diamond cubic Si, Mn interstitial defect, charge +1, spin 2, about C3v symmetry, nucleus: Si with 4 Si at 2.34 to 2.41 Å and 1 Mn at 2.47 Å, 2.47 Å from the atom with the most spin, mean of 3 alike
functional: HSE
remark: the isotropic part lacks core polarization
smallest-magnitude principal value of the ²⁹Si hyperfine tensor: 4.22 MHz
²⁹Si hyperfine parameter A_2 (principal values ordered by magnitude): 4.84 MHz
largest-magnitude principal component of A(²⁹Si): 7.81 MHz

pristine ruthenium (0001) substrate, Mo atom (in MoO2; bonded to 2 O, and to 2 Ru of the surface) of the adsorbed product of the step MoO2Cl* → MoO2* + Cl* (earlier: MoO2Cl2 dissociates at its bond to Cl), coverage 0.99 per nm²
functional: RPBE ΔSCF on r2SCAN+rVV10 geometries
remark: not checked against measurements; the product may have lower forms; less sure for a transition metal in a compound
work-function-corrected Mo 3d5/2 BE shift (adsorbate-free surface Φ added) relative to Mo coordinated by 2 O and 2 Cl in gas-phase MoO2Cl2: -5.69 eV